According to DFT (PBEsol), Cu substituting for Mg (next to 1 S and 3 Se) in MgCdSSe (Cm) (1 in 8) has a substitution energy of 2.8 eV.